We ran GLLB-SC on In$_2$Ba$_3$As$_3$P [#5] (at 1 GPa) and found that its calculated band gap is 2.0 eV.